Relaxed structures from a DFT study of In on Hf's site next to Y on Hf's site in HfO2 (P21/c)

They can include metastable forms, forms that only their symmetry keeps from distorting, and reference structures, such as a clean host or a free molecule. Many lattices were held, and may come from another functional. Learned potentials proposed many of the starting structures, and made any amorphous part.

A supercell with the defect (46 Hf, 1 In, 96 O and 1 Y atoms, charge -1, net moment 1 μB), relaxed in HSE06:
144
Lattice="-4.2489 10.3633 -5.2169 4.2489 10.3633 5.2169 11.0918 -5.1816 -5.2374" pbc="T T T"
In 7.779 5.31 -9.031
O 6.374 6.42 -7.778
O 6.627 3.771 -7.72
O 6.684 9.093 -7.653
O 8.492 0.898 -7.057
O 3.399 6.071 -7.044
O 8.487 11.236 -7.03
O 8.674 6.247 -6.899
Hf 5.115 4.959 -6.752
Hf 5.051 10.173 -6.767
Hf 7.309 2.371 -6.322
Hf 2.201 7.555 -6.313
Hf 7.237 7.638 -6.25
O 8.985 -1.689 -6.119
O 3.912 3.457 -6.035
O 9.01 3.519 -6.02
O 3.914 8.64 -6.025
O 9.037 8.611 -6.04
O -1.214 8.654 -6.01
O 10.884 -3.969 -5.461
O 5.739 1.27 -5.356
O 10.854 11.593 -5.352
O 10.83 1.28 -5.348
O 0.63 6.433 -5.343
O 10.86 6.423 -5.341
O 5.704 6.452 -5.295
O 0.629 11.615 -5.334
O 5.732 11.63 -5.338
O 6.218 3.946 -5.114
O 1.105 9.107 -5.109
O 6.197 9.118 -5.085
O 8.034 1.755 -4.418
O 2.917 6.914 -4.411
O 8.014 6.941 -4.378
O -2.168 12.135 -4.44
O 2.925 12.103 -4.406
O 8.034 12.091 -4.424
Hf 4.652 2.811 -4.152
Y 9.806 -2.439 -4.126
Hf 9.757 2.816 -4.146
Hf -0.457 7.98 -4.141
Hf 4.635 7.986 -4.123
Hf 9.764 7.987 -4.135
Hf -0.482 13.161 -4.144
Hf 4.651 13.172 -4.148
Hf 9.76 13.166 -4.15
Hf 6.875 0.224 -3.695
Hf 11.974 0.207 -3.712
Hf 1.755 5.387 -3.701
Hf 6.861 5.409 -3.687
Hf 11.993 5.402 -3.7
Hf 1.765 10.586 -3.705
Hf 6.866 10.59 -3.696
Hf 11.988 10.577 -3.715
Hf 6.864 15.756 -3.709
O 8.565 -0.778 -3.389
O 3.486 4.321 -3.43
O 8.585 4.332 -3.424
O 3.483 9.514 -3.424
O 8.586 9.502 -3.437
O 3.486 14.689 -3.429
O 8.606 14.692 -3.427
O -1.562 9.473 -3.331
O 5.29 1.346 -2.731
O 10.419 1.359 -2.733
O 0.203 6.515 -2.728
O 5.293 6.525 -2.707
O 10.414 6.517 -2.739
O 0.209 11.691 -2.717
O 5.302 11.699 -2.733
O 10.411 11.666 -2.748
O 5.311 16.877 -2.724
O 5.783 -1.338 -2.504
O 0.672 3.84 -2.533
O 5.786 3.853 -2.506
O 10.893 3.856 -2.518
O 0.738 9.006 -2.488
O 5.779 9.03 -2.496
O 10.884 9.029 -2.524
O 0.675 14.209 -2.493
O 5.78 14.201 -2.505
O 2.508 0.863 -1.828
O 7.58 0.892 -1.787
O 2.501 6.026 -1.809
O 7.59 6.039 -1.796
O 12.726 6.045 -1.843
O 2.494 11.22 -1.797
O 7.61 11.231 -1.817
O 2.503 16.404 -1.808
Hf 4.218 -0.214 -1.539
Hf -0.892 4.951 -1.526
Hf 4.225 4.961 -1.529
Hf 9.322 4.971 -1.535
Hf -0.774 10.082 -1.501
Hf 4.217 10.147 -1.529
Hf 9.337 10.151 -1.544
Hf -0.894 15.328 -1.532
Hf 4.221 15.329 -1.538
Hf 1.331 2.373 -1.095
Hf 6.422 2.392 -1.083
Hf 11.551 2.377 -1.102
Hf 1.345 7.52 -1.078
Hf 6.435 7.561 -1.082
Hf 11.56 7.557 -1.098
Hf 1.33 12.744 -1.085
Hf 6.443 12.74 -1.095
Hf 1.319 17.917 -1.087
O 3.08 3.443 -0.832
O 8.155 3.46 -0.812
O 13.249 3.465 -0.826
O 3.062 8.618 -0.818
O 8.15 8.644 -0.821
O 3.055 13.81 -0.827
O 4.869 6.435 -0.108
O 9.916 6.436 -0.139
O 4.88 11.619 -0.136
O 0.32 3.988 0.049
O 5.36 3.933 0.11
O 10.464 3.928 0.096
O 0.267 9.092 0.113
O 5.351 9.11 0.104
O 10.451 9.12 0.094
O 0.24 14.275 0.114
O 5.358 14.289 0.093
O 0.205 19.389 0.053
O 12.192 6.871 0.746
O 2.072 6.893 0.803
O 7.166 6.919 0.81
O 2.065 12.094 0.803
O 7.184 12.089 0.788
O 2.07 17.269 0.793
Hf 3.792 7.982 1.075
Hf 8.905 7.983 1.064
Hf 3.791 13.171 1.072
Hf 6.007 5.397 1.524
Hf 6.013 10.58 1.512
O 2.624 4.331 1.801
O 2.613 9.489 1.779
O 7.732 9.492 1.794
O 2.627 14.694 1.771
O 4.451 11.692 2.447
O 4.44 6.513 2.498
O 4.928 9.02 2.696
Hf 3.359 10.134 3.671
